[G0W0@ωB97X-D3(BJ)//ωB97X-D3(BJ)] gaseous SnCl3(acac), name: (acetylacetonato)trichlorotin (remark: not checked against measurements): binding energy of occupied level 14 counted down from the HOMO, degenerate levels counted once = 15.1 eV, binding energy of occupied level 15 counted down from the HOMO, degenerate levels counted once = 15.6 eV, binding energy of occupied level 16 counted down from the HOMO, degenerate levels counted once = 15.8 eV, binding energy of occupied level 17 counted down from the HOMO, degenerate levels counted once = 15.9 eV, binding energy of occupied level 18 counted down from the HOMO, degenerate levels counted once = 16.3 eV, binding energy of occupied level 19 counted down from the HOMO, degenerate levels counted once = 17.3 eV
[TASK] As-on-Ga substitution close to the Al2O3/In0.5Ga0.5As(001) interface, In0.5Ga0.5As cation-terminated, 3.1 Å below interface 1 on the In0.5Ga0.5As side, top Al2O3/cation-terminated In0.5Ga0.5As(001) interface (remark: one site in one model; shallow levels aren't counted; the defect moves or rebonds away from this site): preferred charge state in the p-type limit (Fermi level at the In0.5Ga0.5As VBM) = 2 e, equilibrium charge state with E_F at the conduction band edge of In0.5Ga0.5As = 0.00 e
[TASK] an O vacancy near the interface of HfSiO4 on Si(001), 4.0 Å into the amorphous HfSiO4 from interface 1, the upper (001) face of Si against HfSiO4, at a site bonded to 2 Hf + 1 Si (remark: one site in one model; the same calculation in HSE06 missed its lab check): ε(+1/0) − E_VBM, Si = 0.97 eV
[r2SCAN meta-GGA] N on Si's site with added H near the interface of SiO2 on Si(001) (model 2), 0.8 Å into the amorphous SiO2 from interface 1 (remark: one site in one model; one charge is only metastable; includes a wider rearrangement of the stack; its depth differs with its charge; the same calculation in HSE06 missed its lab check): ε(0/-1) − E_VBM, Si = 3.48 eV, ε(0/-2) − E_VBM, Si = 2.20 eV
[r2SCAN meta-GGA] a-In-Zn-O (cation ratio In:Zn = 1:3), O atom (bonded to 1 In and 3 Zn; 3.21 Å from the defect) at interstitial H (charge -1; as a hydroxyl; nearest metals Zn at 2.3 Å, Zn at 2.5 Å, Zn at 2.7 Å, In at 2.7 Å and In at 2.7 Å) (remark: such values missed their lab check; a learned potential made the glass; it may ionize in a larger cell; metals trap two of the electrons, and in HSE06 such forms are almost never as stable as charge +1): C_Q(¹⁷O) = -3.01 MHz, quadrupolar asymmetry = 0.49
[HSE06 hybrid DFT] A-type lanthanum oxide, Si–N defect pair (Si(La)–N(O)), net charge +3, electron spin 1/2, host O site with 4 bonds to La averaging 2.39 Å, symmetry close to C1: total net spin on lanthanum atoms = 0.01 electrons, total net spin on nitrogen atoms = 0.65 electrons, total net spin on oxygen atoms = 0.34 electrons, total net spin on silicon atoms = 0.01 electrons
[PBEsol ΔSCF on r2SCAN+rVV10 geometries] bare (110)-oriented molybdenum surface, C atom (bonded to 3 H and C) of intact adsorbed BuPO3H2, adsorbed at a surface density of 0.65 × 10¹⁴ per cm² (remark: not checked against measurements): core-level C 1s binding-energy shift (relative to C bonded to 3 H and C in gaseous BuPO3H2, after adding the adsorbate-free surface's work function) = -1.26 eV
[PBEsol on r2SCAN geometries] extra Co atom in organosilicate glass (SiCOH) with CH2 as a quarter of its bridges, E_F = (E_VBM + E_CBM)/2 (remark: not checked against measurements; the glass is a bond-switching model): thermodynamically stable charge state = 1 e
[r2SCAN+rVV10] monoclinic (P21/c) HfO2 with Eu on 18.8% of the cation sites and compensating vacancies on 4.69% of the O sites, stress-free, one quasi-random Hf26Eu6O61 cell (remark: not checked against measurements): min(a_pc, b_pc, c_pc) = 5.191 Å, b_pc (a_pc ≤ b_pc ≤ c_pc) = 5.212 Å, largest pseudocubic lattice parameter = 5.328 Å
[RPBE ΔSCF on r2SCAN+rVV10 geometries] bare (110)-oriented tantalum surface, C atom (bonded to 3 H and Si, and to Ta of the surface) of intact adsorbed SiMe3(NHSiMe3), adsorbed at a surface density of 0.81 × 10¹⁴ per cm² (remark: not checked against measurements): core-level C 1s binding-energy shift (relative to C bonded to 3 H and Si in gaseous SiMe3(NHSiMe3), after adding the adsorbate-free surface's work function) = -0.82 eV
[binary-encounter-Bethe (BEB) theory on G0W0 levels//ωB97X-D3(BJ)] gaseous P(vinyl)3, name: trivinylphosphine (remark: not checked against measurements): σ_ion (total, electron impact, 10 eV) = 0.383 Å², σ_ion (total, electron impact, 12 eV) = 1.41 Å², σ_ion (total, electron impact, 15 eV) = 3.76 Å², σ_ion (total, electron impact, 20 eV) = 8.10 Å², σ_ion (total, electron impact, 30 eV) = 14.3 Å², σ_ion (total, electron impact, 50 eV) = 19.0 Å²
[harmonic transition-state theory on rev-vdW-DF2] the reaction MoF6* → MoF5* + F* on Si-terminated tetragonal MoSi2(112) precovered with 14.5 F per nm², 1.24 nm² cell (remark: this method missed its lab check on clean surfaces' barriers; the surface itself rearranges; the layer rearranges into a lower form than its reference; it may split as it lands; the layer has a lower arrangement that the search missed; counts from the reactant's rearranged layer; the top may be too high, as its layer is in a higher form than the reactant's; may include a further rebuilding of the surface; no saddle was found on the path): log10 k_f(200 °C) in s⁻¹ = 10.7, log10 k_f(300 °C) in s⁻¹ = 11.1, log10 k_f(400 °C) in s⁻¹ = 11.5
[DD-PBE0 on HSE06 geometries] wurtzite GaN in P63mc, Sc on Ga's site next to Zn on Ga's site, charge 0, spin 1/2, about Cs symmetry, nucleus: Sc with 4 N at 2.06 Å, part of the defect, 5.05 Å from the atom with the most spin: Voronoi spin population of the atom = 0.009 electrons
[HISS] interstitial H in non-crystalline In-Si oxide of metal ratio In:Si = 14:1, average over sites (remark: a learned potential made the glass; not checked against measurements; leaves out levels buried in the valence band, so may be too shallow; some of its traps are shallow in r2SCAN, and may ionise in a larger cell): filled Kohn–Sham defect state relative to the conduction-band bottom, charge -1, hydroxyl neighbouring two trapped electrons = -1.02 eV
[DFT (PBEsol)] β-Si3N4(10-10) with 4.5 NH2 and 4.5 NH per nm², band of the N-H stretch of hydrogen-bonded NH bonded to two Si (one mode per cell) at the reacting site after the step N-H* + SiMe3(NMe2) → N-SiMe3* + HNMe2, 1.3 nm² cell (remark: not checked against measurements; the product may have lower forms): IR intensity per cell from the dynamic dipole normal to the surface = 1.7 km/mol
[r2SCAN+rVV10] clean β-Ga2O3(010) surface, etch step CF3I(g) → CF3 (on 1 O) + I (on 2 Ga), with the surface's Ga-O formed, and Ga-O and Ga-O parted (CF3I breaking its C-I bond), cell area 1.37 nm² (remark: the surface is metastable, as it has a lower form): vacuum-aligned HOMO level of the starting slab = -6.44 eV, E_LUMO (slab, before reaction, vs. vacuum) = -4.57 eV, Δμ_⊥ per cell (initial surface → TS, outward positive) = 0.63 e Å
[HSE06 ΔSCF on r2SCAN+rVV10 geometries] bare monoclinic-phase HfO2 (001) substrate, Cl atom (in Cl3Si; bonded to Si, and to Hf of the surface) of reacted SiCl4 (split into Cl3Si (on Hf and O) and Cl (on Hf)), adsorbed at a surface density of 0.95 × 10¹⁴ per cm² (remark: its lab check passed, but had no case like this; the surface is metastable, as it has a lower form; includes a rearrangement of the slab; other products may be lower): Cl 2p3/2 core ionization energy (relative to the vacuum level of the surface with no adsorbate, calibrated using one experimental peak) = 205.99 eV
[rev-vdW-DF2] surface reaction SiIN(C(CH3)(NCH3))(CH3)(ads) → SiN(C(CH3)(NCH3))(CH3)(ads) + I(ads) on CoSi2(110) (Co/Si termination) (remark: the barrier may be too low, as DFT didn't follow the whole path): Si-I bond length in the transition state (breaking bond) = 3.35 Å, magnitude of the imaginary vibrational wavenumber at the saddle point, slab kept rigid = 11 1/cm, q_ads(TS), net Bader charge = -1.17 e, E_ZPE(TS) − E_ZPE(IS) = -0.02 eV
[r2SCAN meta-GGA] corundum (alumina), Hf–Ge defect pair (Hf(Al)–Ge(Al)), global-minimum configuration found for each charge state (remark: the supercell may bias an open shell's anisotropy; not checked against measurements): change in formation energy per unit tensile biaxial strain in the (001) plane for charge state -1 with the Fermi level at the valence band maximum = -862 meV/%, first derivative of the defect formation energy with respect to tensile strain, [100] uniaxial stress, q = -1, Fermi level pinned at the top of the valence band = -304 meV/%
[r2SCAN meta-GGA] diamond cubic silicon in Fd-3m, Pt–B defect pair (Pt(Si)–B(Si)), global-minimum configuration found for each charge state: relaxation volume in charge state 0 = -20.2 Å³, rate of change of formation energy with (001) in-plane biaxial tensile strain at charge 0 = 155 meV/%, strain sensitivity of the defect formation energy under [110] uniaxial tensile stress, signed minimum over orientations (q = 0) = 46 meV/%, strain derivative of the defect formation energy for uniaxial stress along [110] (tensile strain positive), charge state 0, maximum over defect orientations = 99 meV/%
[DFT-LDA] polar orthorhombic Pca21 phase of Hf0.5Zr0.5O2 with sulfur on 1.56% of the anion sites, fully relaxed (zero stress), one Hf16Zr16O63S SQS realization, single ferroelectric domain, Voigt axes 1 ∥ long lattice vector and 3 ∥ P counted from fluorite (remark: not checked against measurements): 33 component of the piezoelectric strain tensor d = -3.3 pm/V, 31 component of the piezoelectric strain tensor d = -1.0 pm/V, 32 component of the piezoelectric strain tensor d = -2.3 pm/V, 15 component of the piezoelectric strain tensor d = -1.8 pm/V, 24 component of the piezoelectric strain tensor d = 8.6 pm/V, thin-film piezoelectric coefficient d33,f along c, substrate-clamped = -4.45 pm/V
[a mean-field microkinetic model on rev-vdW-DF2 (worse than guessing on published processes)] thermal ALD of CuAl2 on Al-terminated θ-CuAl2(001) from Cu(acac)2, then AlH(CH3)2, doses: 10 Pa for 2 s then 100 Pa for 10 s, with 5 s purges, acac: acetylacetonate (remark: this model missed its lab check; the precursor already loosens a ligand as it lands; the model has no sink for the precursor's carbon, so any that stays limits growth; saturation is unsure, as dense layers rebuild the surface; the cycles deposit an excess of the co-reactant's metal, with solid Al2O3 favoured; the co-reactant alone keeps depositing its own metal): net areal density of Cu atoms added per cycle at 200 °C = 0.017 atoms/nm², net areal density of Al atoms added per cycle at 300 °C = 16000 atoms/nm²
[LAK ΔSCF on r2SCAN geometries] a-In-Ga-O (cation ratio In:Ga = 1:2), O atom (of a hydroxyl; neighbours Ga at 1.90 Å (which has 4 O), Ga at 1.95 Å (5 O); H at 1.002 Å; 1.0 Å from the defect) at interstitial H (charge +1; as a hydroxyl; nearest metals Ga at 2.2 Å, Ga at 2.4 Å, Ga at 2.5 Å, In at 2.9 Å and Ga at 3.3 Å) (remark: a learned potential made the glass; without the cell's charged background, about 0.2 eV higher per unit of positive charge): oxygen 1s core-level binding energy minus its mean value in the film without defects = 1.55 eV
[rev-vdW-DF2] ZrSSe (S-Zr-Se from the top) on HfSe2 halfway between AbC AbC and AbC BcA stacking, site order bottom to top, uppercase = anion, coherently strained layers (remark: not checked against measurements; sensitive to the choice of valence shells): interlayer sliding energy measured from the AbC AbC registry = 32.78 meV per unit cell, interlayer distance between facing atomic planes = 3.179 Å
[rev-vdW-DF2] Si2H6 on ruthenium(10-15) with a Me-amd precoverage of 2.4 per nm², 1.69 nm² cell, Me-amd: N,N'-dimethylacetamidinate (remark: an adsorbate has partly split; an adsorbed state may be short-lived; it may split as it lands): q_Bader(ads) = 0.28 e, work function change upon adsorption, ΔΦ = 0.10 eV, top harmonic vibrational frequency of the adsorbed species = 2061 1/cm
[r2SCAN ΔSCF on r2SCAN+rVV10 geometries] distorted form of the adsorbate-free c-TaN(100) surface, C atom (bonded to 3 H and C; one of 2 alike) of intact adsorbed Ru(EtCp)2, adsorbed at a surface density of 0.65 × 10¹⁴ per cm² (remark: its lab check passed, but had no case like this; the thin slab distorts; the surface is metastable, as it has a lower form; a lower magnetic state wasn't used; partly dissociated, with a bond stretched by over 18%; the slab is probably too thin, so it may be 0.4 eV off; a bond of the surface opens; the hole is probably overscreened in this small cell; a charge-transfer final state, so the main line may lie higher): BE(C 1s) relative to the Fermi edge with single-line experimental calibration = 285.97 eV
[DFT (PBEsol)] polar Pca2₁ phase of Hf0.5Zr0.5O2 with 3.12 cat.% Zn and 3.12 cat.% W, fully relaxed (zero stress), one Hf15Zr15ZnWO64 SQS realization, single ferroelectric domain, Voigt axes 1 ∥ long lattice vector and 3 ∥ P counted from fluorite (remark: not checked against measurements): C11 = 346 GPa, C22 = 372 GPa, C33 = 363 GPa, C23 = 124 GPa, C13 = 105 GPa, C12 = 136 GPa
[RPBE//rev-vdW-DF2] surface reaction Zn(C2H5)2* → Zn(C2H5)* + C2H5* on the (111) facet of Ir precovered with 3.1 acac nm⁻², 1.61 nm² cell, acac: acetylacetonate (remark: the layer has a lower arrangement that the search missed; the layer rearranges into a higher form than its reference, and a lower one may exist; the search may have missed a lower arrangement of the layer; getting through the layer probably has a higher barrier): transition-state energy referenced to the vapour-phase reactant = 2.41 eV
[ωB97M-V/C-PCM//B3LYP-D4] Si–O bond cleavage in the silicon oxynitride cluster model Si(NH2)3-OSiH3 by H2PO4⁻ in aqueous solution, 3 extra explicit H2O, [etchant] = 1 M, associative alternative to the lowest pathway found (remark: this method missed its lab check): free energy of activation ΔG_act (25 °C, max. rise from reactants or any prior minimum) = 94.8 kJ/mol
[TASK on r2SCAN geometries] InN (P63mc) with S on 6.25% of the N sites (2.0×10²¹ cm⁻³), periodic array of neutral dopants, at the undoped r2SCAN lattice, no spin-orbit coupling (remark: not checked against measurements): E_V(doped) − E_V(undoped) with the host cores aligned = -0.080 eV, valence-band-edge spectral weight after doping = 92 %, percentage contribution of sulfur to the valence band maximum (VBM) = 1.2 %, CBM energy of the doped crystal relative to the pristine CBM, after alignment at the host cores = -0.089 eV, Bloch character retained by the conduction band edge = 95 %, atom-projected weight of S at the conduction band edge E_C = 1.6 %
[BEEF-vdW on rev-vdW-DF2 geometries] clean NiAl(110) surface, ordered monolayer of the carboxylic acid C13H10O2 (R-COOH → RCOO* + ½ H2, R = biphenyl-4-yl), surface density 4.33 molecules per nm², 2 in each cell (remark: not checked against measurements): ΔE_rxn per molecule (vs uncoated surface + gas, negative if favourable) = -1.97 eV, surface work function prior to functionalisation = 4.89 eV
[HISS] anatase titanium dioxide in I41/amd, Fe at the Ti position, total spin moment of 3 μB in the +1 charge state and 4 μB in the 0 charge state (remark: the same atoms are lower as another defect; such values missed their lab check): vertical PL energy, conduction band electron captured by the defect at q = +1 = 2.23 eV, vertical electron photoionization energy of the defect in charge state 0 = 4.42 eV